First-principles data

[r2SCAN+U] AgMnTeO6 (No. 5): formation energy = -1.2 eV/atom
[r²SCAN] Nd2Ni2Al (No. 71): formation energy = -0.4 eV/atom
[r2SCAN+D4] GaTiTeSeSCl (No. 164): formation energy = -1.1 eV/atom
[r²SCAN] CaCu5V2O12 (No. 5): formation energy = -1.6 eV/atom
[r2SCAN+rVV10] RbSrCl3 (No. 148): formation energy = -2.6 eV/atom
[r2SCAN+U] GeMoO4 (No. 14): formation energy = -2.0 eV/atom
[r²SCAN] Pt10As3Te17 (No. 2), no spin: formation energy = -0.4 eV/atom
[r2SCAN+rVV10] Bi4Te3Se3 (No. 160): formation energy = -0.4 eV/atom
[r²SCAN] TiNb5Ge6Sb5Te (No. 99): formation energy = -0.4 eV/atom
[r2SCAN+rVV10] Rb2HfTe3 (C2/c): formation energy = -1.2 eV/atom
[r²SCAN] Sr5Ge2Te2 (No. 64): formation energy = -1.3 eV/atom
[GGA-PBEsol] La7ThTa7SiO32 (P1): formation energy = -3.3 eV/atom
[r²SCAN] Lu5Co6Ni5 (No. 44): formation energy = -0.3 eV/atom
[r²SCAN] MgPtCd (No. 216): formation energy = -0.5 eV/atom
[r2SCANh] Ag16RhB15O32 (No. 1): formation energy = -1.5 eV/atom
[HSE] In5Ga3O12 (No. 194): formation energy = -1.7 eV/atom